At the r²SCAN+rVV10 level, rutile TiO2 with 2 Ti replaced by Al and 1 oxygen vacancy in a supercell of 16 formula units (one quasi-random cell, stress-free, space group Cm, the ideal rutile cell's axes a ≤ b) (remark: not checked against measurements; undoped rutile TiO2 comes out much too soft; includes local shifts around the defects) shows a mean polar displacement of Ti along a of 0.002 Å, a mean polar displacement of Ti along b of 0.002 Å and a mean polar displacement of Ti along c of 0.014 Å.

According to DD-PBE0 on HSE06 geometries, the carbon–vacancy complex (C_N–V_N) in wurtzite AlN (charge +1, spin 1/2, about Cs symmetry, nucleus: Al with 4 N at 1.87 to 1.91 Å, 2.98 Å from the atom with the most spin, mean of 2 alike) has a net spin on the atom (in its Voronoi cell) of 0.003 electrons.

According to r2SCAN meta-GGA, Os on Si's site in 4H-SiC (space group P63mc) (in its lowest form at each charge) (remark: not checked against measurements) has a relaxation volume (charge +1, Fermi level at the valence band top) of 5.8 Å³, a relaxation volume (charge +1, Fermi level at the conduction band bottom) of 6.2 Å³, a slope of the formation energy with tensile biaxial strain in the (001) plane (charge +1, Fermi level at the valence band top) of -197 meV/%, a slope of the formation energy with tensile strain under uniaxial stress along [100] (charge +1, Fermi level at the valence band top, minimum over orientations) of -83 meV/% and a slope of the formation energy with tensile strain under uniaxial stress along [100] (charge +1, Fermi level at the valence band top, maximum over orientations) of -71 meV/%.

According to r2SCAN meta-GGA, the Σ27 (552)[1-10] symmetric tilt grain boundary in CsCl-type RhAl has a radius of the largest interstitial hole, to the nearest nucleus of 2.14 Å.

At the DFT (PBEsol) level, zinc and tantalum co-doped zinc blende AlN, 16.7 at.% Zn and 8.33 at.% Ta on the cation sublattice (stress-free, one quasi-random Al36Zn8Ta4N48 cell) (remark: not checked against measurements) shows a lattice constant a of 4.449 Å.

According to scalar-relativistic MP2, a free pair of neutral hydrogen and lead atoms (lowest electronic state found, relative to the separate atoms) (remark: not checked against measurements; lacks spin-orbit coupling, which matters here) has an interaction energy (1 Å apart) of 11.10 eV, an interaction energy (1.1 Å apart) of 6.116 eV, an interaction energy (1.2 Å apart) of 2.857 eV, an interaction energy (1.3 Å apart) of 0.737 eV, an interaction energy (1.4 Å apart) of -0.619 eV and an interaction energy (1.5 Å apart) of -1.459 eV.

According to RPBE, C at the Σ3 (112)[1-10] symmetric tilt grain boundary in fcc Rh (1.41 solute atoms per nm²) (remark: the same calculation in r2SCAN missed its lab check) has a segregation energy from its most stable site in bulk Rh (negative if bound) (most stable site) of -0.34 eV.

At the DFT-LDA level, wurtzite GaN co-doped with Li (12.5% of cation sites) and Nb (12.5% of cation sites) (stress-free, one quasi-random Ga36Li6Nb6N48 cell, uniform polarization reversal through the layered hexagonal structure) (remark: not checked against measurements) shows a switching barrier of 200.3 meV per formula unit, an energy of the reversed state relative to the start, with the dopants left in place of -12.1 meV per formula unit and a spontaneous polarization (half the charge switched along c) of 118.5 μC/cm².

At the ωB97X-D3(BJ) level, gaseous OAc (name: the neutral radical of the acetato ligand) shows a Hirshfeld charge on the CH3 group of 0.13 e, a Hirshfeld charge on the C atom that bears no H of 0.19 e, a Hirshfeld charge on each O atom of -0.16 e, a Hirshfeld spin population on the CH3 group of 0.01, a Hirshfeld spin population on the C atom that bears no H of 0.02 and a Hirshfeld spin population on each O atom of 0.48.

At the r²SCAN+rVV10 on rescaled r²SCAN geometries level, Ni2Si (space group Pnma, No. 62) shows an energy of formation of -0.6 eV/atom. Experiment gives it a formation enthalpy of -140.7 kJ/mol (298 K).

At the r²SCAN-D4//ωB97X-D3(BJ) level, the gas-phase dissociation CH2FCF2 → CF2 + CH2F (parent molecule: 1,1,2-trifluoroethyl radical) (remark: not checked against measurements) shows a bond dissociation energy at 0 K of 2.56 eV.

At the r²SCAN+rVV10 level, a free-standing (210) film of 8 cation layers cut from antipolar orthorhombic (Pbca) ZrO2 (indexed on a 10.1 × 5.3 × 5.1 Å cell, bare) (remark: not checked against measurements; the k-mesh can miss a band edge) shows an electron affinity (from the bulk band edge, mean of both faces) of 1.90 eV.

According to DFT-LDA, tetragonal (P42/nmc) HfO2 with Y on 6.25% of the cation sites, Ti on 3.12% of the cation sites and compensating vacancies on 1.56% of the O sites (stress-free, one quasi-random Hf29Y2TiO63 cell) (remark: not checked against measurements) has a shortest edge of the pseudocubic cell of 5.028 Å, a middle edge of the pseudocubic cell of 5.028 Å and a longest edge of the pseudocubic cell of 5.075 Å.

According to ωB97M-V//ωB97X-D3(BJ), the gas-phase dissociative electron attachment e⁻ + MoF3Cl → MoF3 + Cl⁻ (remark: not checked against measurements) has a thermochemical threshold energy at 0 K of -0.33 eV.

At the LC-ωPBE-D3(BJ)/SMD//B3LYP-D4 with no outer waters level, the aqueous conversion of [Hf(NH3)(OH)2(H2O)5]²⁺ (dodecahedral, singlet) to [Hf(NH3)(OH)2(H2O)3]²⁺ (octahedral, singlet) (balanced by liquid water) (remark: not checked against measurements) shows a standard Gibbs energy change at 25 °C of -22.1 kJ/mol.

At the TASK on r²SCAN geometries level, bulk InP (F-43m) in which Se substitutes for 6.25% of the P (N_Se = 1.2×10²¹ cm⁻³) (periodic array of neutral dopants, at the undoped r2SCAN+rVV10 lattice, no spin-orbit coupling) (remark: the same calculation in HSE06 missed its lab check; the sampled k-points may miss some valleys) shows a Fermi level above the valence band edge of 2.629 eV, a rise of the absorption edge of 0.929 eV, an optical effective mass of the electrons of 0.308 m_e and a unscreened plasma energy of 2.34 eV.

According to r²SCAN ΔSCF on r²SCAN+rVV10 geometries, a surface Al atom (bonded to 6 Ru and 4 Al, and to Cl and P of the adsorbate; level with the adsorbate-free surface's top heavy atom; one of 2 alike) beside reacted PCl3 (split into P (on Al and Ru) and 3 × Cl (on Al and Ru)) on RuAl(110) (clean surface) (coverage 1.00 per nm²) (remark: its lab check passed, but had no case like this; its calibration, in a metal, may not carry over; other products may be lower) has a core-level Al 2p3/2 binding energy (from the Fermi level, calibrated to one measured line) of 72.74 eV.

According to r²SCAN on r²SCAN+rVV10 geometries, a free-standing (0001) film of 7 cation layers cut from wurtzite (P63mc) ZnO (bare) (remark: not checked against measurements; unsure, as the film's gap is nearly or fully closed in r2SCAN+rVV10) has a vacuum level at the polarization's positive face minus that at its negative face of -3.88 eV.

At the ωB97M-V/SMD//B3LYP-D4 level, the rupture of the Si–N linkage upon H2PO4⁻ attack on Si(OH)3–NHSiH3 (a molecular model of silicon nitride) in aqueous media (3 further explicit waters, etchant at 1 mol/L, associative path) (remark: this method missed its lab check) shows a Gibbs energy of the reactant complex relative to the separated reactants (25 °C) of 4.7 kJ/mol, a Gibbs energy of the first transition state relative to the separated reactants (Si-O forms and H transfer, 25 °C) of 60.9 kJ/mol, a Gibbs energy of the intermediate relative to the separated reactants (adduct, 25 °C) of 0.0 kJ/mol, a Gibbs energy of the second transition state relative to the separated reactants (Si-N breaks, 25 °C) of 4.2 kJ/mol and a Gibbs energy of the product complex relative to the separated reactants (25 °C) of -26.5 kJ/mol.

At the transition-state theory on optB88-vdW//r²SCAN+rVV10 level, the reaction Ru(dmbd)(CO)3 → Ru(dmbd)(CO)3* (between the inhibitors; Ru(dmbd)(CO)3 = tricarbonyl(2,3-dimethylbutadiene)ruthenium) at a full inhibitor layer of ethanol (bound by EtOH → C2H5O* + ½ H2; 5.7 per nm²), less one molecule per cell, on bare Ru(0001) slab (1.57 nm² cell, gas at 10 Pa) (remark: not checked against measurements; from a constrained structure, not a true saddle; other bonds change too; the inhibitors move aside, over an unknown barrier; the top may be a constrained point on the way into the layer; with estimated vibrations) shows a log10 of the net rate per site in s⁻¹, ignoring competing reactions (150 °C) of -17.8, a log10 of the net rate per site in s⁻¹, ignoring competing reactions (250 °C) of -14.9 and a log10 of the net rate per site in s⁻¹, ignoring competing reactions (350 °C) of -12.8.

At the r2SCAN meta-GGA level, a Si dangling bond (backed by two Si and one Ge, a centre of the Pb family) near the interface of SiO2 on strained Si0.75Ge0.25(001), lattice-matched in-plane to Si (0.9 Å into the Si0.75Ge0.25 from interface 1, total charge +1, reaction: Si-H → bare Si + H in a nearby bond) (remark: one path at one site in one model; more than one step, with one saddle converged; the same calculation in HSE06 missed its lab check) shows an energy of the transition state relative to the neutral passivated site alone and a hole at the valence edge of Si0.75Ge0.25 of 2.77 eV.

At the transition-state theory on r²SCAN+rVV10 level, the reaction C4H10N* → C4H9N + H* at a full inhibitor layer of butylamine (bound by BuNH2 → C4H10N* + ½ H2; 6.1 per nm²) on bare Cu(111) slab (1.48 nm² cell) (remark: this method missed its lab check on layers' densities and losses) shows a log10 of the rate constant of desorption of the gaseous product in s⁻¹ (250 °C) of 10.2.

At the rev-vdW-DF2 level, O3 on bare C54-phase TiSi2(001) (coverage 0.64 per nm², reacted: split into 3 × O (on Si and Ti), 2 O-O bonds opened) (remark: not checked against measurements; may include a relaxation of the slab itself; the thin slab distorts; the surface is metastable, as it has a lower form) shows a reactive adsorption energy from the gas (negative if exothermic) of -13.61 eV.

According to HSE06 hybrid DFT, an As_2O≡Ga• centre near the interface of Al2O3 on Ga-terminated GaAs(001) (0.5 Å into the GaAs from interface 2, the lower cation-terminated (001) face of GaAs against Al2O3, total charge 0, reaction: Ga-H → bare Ga + H on a nearby anion) (remark: one path at one site in one model; not checked against measurements) has a forward barrier of 1.50 eV, a reverse barrier of 0.22 eV and a reaction energy (final less initial state) of 1.27 eV.